DFT results

DFT (LDA) run on HfTa4Nb2C7 [R3m, rhombohedral], phosphorus substitutional on carbon (P_C) (site 2 of 7), 14.3% P finished: density of states within about 0.4 eV of the Fermi level = 0.383 states/eV per atom